Simulation summary

Formula & Case & Functional & Remark & Highest amido-group spin population (Hirshfeld) & Integrated spin density on the dimethylamido moiety (Hirshfeld partitioning) \\
\hline
gaseous Zr(NH2)3(NMe2)⁻ & doublet, anion of: triamido(dimethylamido)zirconium & ωB97X-D3(BJ) & more diffuse functions might bind the anion more; the ion is at best metastable & 0.08 & 0.09 \\